Simulation summary

At the DFT-PBEsol level, SrCu2O2 [I41/amd] (+3% biaxial strain in the (100) plane) (remark: doubtful) shows a mean biaxial stress (tension positive) of 4.718 GPa.
At the DFT-r2SCAN level, orthorhombic intermetallic Ba2ZnAl [Imm2] (-1.5% isotropic strain within the (100) plane) shows a mean biaxial stress (tension positive) of -0.997 GPa.
At the r²SCAN+D3(BJ) level, hexagonal ordered In0.25Al0.75S [P63mc] ((0001) biaxial strain, ε∥ = +3%, ε⊥ = 0) shows a mean biaxial stress (tension positive) of 3.805 GPa.
At the r²SCAN+D3(BJ) level, HfS2Br2 [C2/m] (+3% biaxial strain in the (001) plane) shows a mean biaxial stress (tension positive) of 2.647 GPa.
According to DFT-PBEsol, orthorhombic Na2CuSbS4 [Amm2] (+1.5% isotropic strain within the (001) plane) has a mean biaxial stress (tension positive) of 0.480 GPa.
At the rMS-RPBEl level, tetragonal CaPdBN [P4/nmm] (+1% isotropic strain within the (110) plane) shows a mean biaxial stress (tension positive) of 2.713 GPa.
According to DFT-PBEsol, monoclinic CaOF [C2/m] (+2.4% isotropic strain within the (001) plane) has a mean biaxial stress (tension positive) of 3.199 GPa.
According to DFT-r2SCAN, hexagonal TlCuO2 (thallium copper oxide) [P63/mmc] (+3% isotropic strain within the (0001) plane) has a mean biaxial stress (tension positive) of 3.486 GPa.
According to DFT (LDA), L10 CoPt [P4/mmm] (+4.5% isotropic strain within the (001) plane) has a mean biaxial stress (tension positive) of 12.82 GPa.
At the PET-OMAD-S+D3(BJ) (machine-learned potential) level, orthorhombic carbon ditelluride [Pbcn] (+1.2% isotropic strain within the (001) plane) shows a mean biaxial stress (tension positive) of 0.419 GPa.
According to DFT-PBEsol, tetragonal intermetallic Ti4NbCo5 [P4/mmm] (-1.6% isotropic strain within the (100) plane) has a mean biaxial stress (tension positive) of -3.353 GPa.
According to DFT-r2SCAN, MnRhCoSi [F-43m] (-1% biaxial strain in the (001) plane) has a mean biaxial stress (tension positive) of -2.924 GPa.